Simulation summary

LiAcFeH6 in P3m1, -1.5% uniaxial strain along [0001] by PBEsol -> E_strain 0.674 meV per atom, σ (uniaxial, tension positive) -1.343 GPa
trigonal cadmium mercury zinc telluride Cd3Hg2ZnTe6 in P3m1, no. 156, +2.4% biaxial strain in the (0001) plane, other dimensions held by Stillinger-Weber (force field) -> E_strain 12.05 meV per atom, average in-plane normal stress (+ tensile, − compressive) 2.345 GPa
tetragonal Pd-Ni-Ag compound Pd9NiAg2 in P4/mmm, no. 123, -3% biaxial strain in the (001) plane, other dimensions held by EAM (force field) -> E_strain 34.18 meV per atom, average in-plane normal stress (+ tensile, − compressive) -13.32 GPa
stannite-type Cu2CdSnSe4, -3% uniaxial strain along [100], other dimensions held by SevenNet-l3i5 (machine-learned potential) -> E_strain 5.011 meV per atom, σ (uniaxial, tension positive) -2.128 GPa
tetragonal Nb-Mn-Ru compound Nb5Mn4Ru in P4/mmm, no. 123, +1% biaxial strain in the (001) plane by PBEsol -> E_strain 3.700 meV per atom, average in-plane normal stress (+ tensile, − compressive) 4.530 GPa
Ba2LaNbO6 in C2/m, +3% uniaxial strain along [010], other dimensions held by r2SCAN (remark: doubtful: two programs disagree under PBEsol) -> E_strain 8.036 meV per atom
MnGeO3 ilmenite, -1% biaxial strain in the (0001) plane by rigid-ion Morse (force field) -> E_strain 2.863 meV per atom, average in-plane normal stress (+ tensile, − compressive) -4.410 GPa
rhombohedral Hg2Mg5S4Se3 in R3m, no. 160, +4.5% biaxial strain in the (11-20) plane, other dimensions held by PET-MAD-S 1.6+D3(BJ) (machine-learned potential) -> E_strain 35.23 meV per atom, average in-plane normal stress (+ tensile, − compressive) 4.672 GPa
monoclinic C4H10N2S4 in P21/c, no. 14, +3% shear strain between [010] and [001] by rVV10 -> E_strain 0.547 meV per atom, shearing stress 0.473 GPa
rhombohedral strontium calcium oxide SrCaO2 in R-3m, no. 166, +1% biaxial strain in the (0001) plane by rigid-ion Morse (force field) -> E_strain 1.382 meV per atom, average in-plane normal stress (+ tensile, − compressive) 1.403 GPa
Cr3Au5 in Cmmm, +3% biaxial strain in the (001) plane by PET-OMat-S (machine-learned potential) (remark: not the ground state) -> E_strain 11.98 meV per atom, average in-plane normal stress (+ tensile, − compressive) 3.462 GPa
Cs2CaZn2S4 in C2/m, +1% uniaxial strain along [010] by r2SCAN+D3(BJ)-ATM -> E_strain 0.503 meV per atom, σ (uniaxial, tension positive) 0.610 GPa
orthorhombic Mn-Fe-Co-Ni compound Mn2FeCo4Ni5 in Pmm2, no. 25, +3% biaxial strain in the (001) plane, other dimensions held by PBEsol (remark: doubtful) -> E_strain 24.05 meV per atom
trigonal barium calcium tin oxide Ba3CaSn2O9 in P-3m1, no. 164, -2% biaxial strain in the (10-10) plane by MACE-MPA-0 (machine-learned potential) -> E_strain 6.726 meV per atom, average in-plane normal stress (+ tensile, − compressive) -3.457 GPa
Fe3CoMnNi in P4mm, +0.8% biaxial strain in the (001) plane by PET-OMat-S (machine-learned potential) -> E_strain 0.491 meV per atom, average in-plane normal stress (+ tensile, − compressive) 0.866 GPa
tetragonal PuNTe in P4/nmm, no. 129, +1% biaxial strain in the (001) plane by SevenNet-l3i5 (machine-learned potential) -> E_strain 3.504 meV per atom, average in-plane normal stress (+ tensile, − compressive) 3.290 GPa
tetragonal Ag-Cu compound AgCu in P4/mmm, no. 123, -1.5% uniaxial strain along [110] by EAM (force field) -> E_strain 0.615 meV per atom, σ (uniaxial, tension positive) -0.868 GPa
rhombohedral Mo-Al compound Mo6Al7 in R-3m, no. 166, +2% uniaxial strain along [0001], other dimensions held by EAM (force field) (remark: doubtful: it relaxed to a cell whose proportions differ from the given one's by over 8%) -> E_strain 5.448 meV per atom, σ (uniaxial, tension positive) 5.385 GPa
tetragonal Mn-Fe-Ni compound MnFeNi6 in P4/mmm, no. 123, +3.6% shear strain between [110] and [001] by MACE-MPA-0 (machine-learned potential) -> E_strain 5.958 meV per atom, shearing stress 4.694 GPa
H3GaNF3 in Aem2, +0.75% biaxial strain in the (010) plane by PBEsol -> E_strain 0.008 meV per atom, average in-plane normal stress (+ tensile, − compressive) 0.569 GPa
cubic Na3TeF in Pm-3m, no. 221, +0.5% biaxial strain in the (001) plane by LDA -> E_strain 0.247 meV per atom, average in-plane normal stress (+ tensile, − compressive) 0.413 GPa
chalcopyrite ZnSnSb2, +3% uniaxial strain along [100] by PET-OMat-S (machine-learned potential) -> E_strain 3.185 meV per atom, σ (uniaxial, tension positive) 1.075 GPa
tetragonal Hf-Zr-Pt-Bi compound HfZr2Pt4Bi4 in I-42m, no. 121, +2.25% shear strain between [100] and [001] by MACE-MPA-0 (machine-learned potential) -> E_strain 1.450 meV per atom, shearing stress 0.815 GPa
KClF6 in R-3m, +1.6% biaxial strain in the (11-20) plane, other dimensions held by PET-MAD-S 1.6 (machine-learned potential) -> E_strain 1.100 meV per atom, average in-plane normal stress (+ tensile, − compressive) 0.708 GPa